First-principles data

Formula & Theory & Result \\
\hline
system with formula CBrI(CH$_3$)(CN) & PBE-D3 & lattice energy E$_{latt}$ 72.1 kJ mol⁻¹; molar volume 94.2 cm³/mol \\
system with formula CHFClI & PBE-D3 & lattice energy E$_{latt}$ 46.5 kJ mol⁻¹; molar volume 65.2 cm³/mol; mass per unit volume 2.98 g/cm^3 \\